Computed values

Be3HgS4 (space group P-43m) / GGA-PBEsol / reciprocal of the direction-averaged inverse hole effective mass: 0.544 m0 / modulus of rigidity (Hill average): 39.22 GPa / aggregate Young's modulus Y (VRH): 102.1 GPa / elastic constant C11: 125.0 GPa / elastic constant C12: 66.13 GPa